First-principles data

CO2 (space group Pbcn)
functional: GW (G0W0@HSE06)
calculated band gap Eg: 10.99 eV

RbCuGaF6 (space group P312)
functional: SevenNet-l3i5 (machine-learned potential)
cell volume per atom: 16.9 A^3/atom

AgTlVF6 (space group F-43m), -4.5% biaxial strain in the (111) plane
functional: r2SCAN meta-GGA
DOS spin polarization near EF: 100 %
maximum local spin moment: 1.021 Bohr magnetons
average of the two in-plane principal stresses (tension taken as positive): -1.129 GPa

Ge3 S2 Se3 Sn2 (space group R3m)
functional: r2SCAN meta-GGA
lattice parameter a: 3.951 Å
c-axis lattice parameter: 54.37 Å
calculated density: 5.125 g/cm3
average distance from each atom to its closest neighbor: 2.662 Å